Simulation summary

low-density a-InGaZnO4 (ρ = 4.75 g/cm³), In atom (with a share of the trapped electrons; neighbours O at 2.12, 2.13, 2.25, 2.28 and 2.37 Å; nearest metal In at 2.80 Å; 2.38 Å from the defect) at an O vacancy holding one H (charge -1; as H on metal; the missing O was bonded to 2 In and 1 Zn; nearest metals In at 1.4 Å, In at 2.4 Å, Zn at 2.6 Å, Ga at 3.1 Å and In at 3.7 Å)
functional: r2SCAN
remark: a learned potential made the glass; metals trap two of the electrons, and in HSE06 such forms are almost never as stable as charge +1
s-electron gain inside the atomic sphere vs. the same atom with no defect: 0.07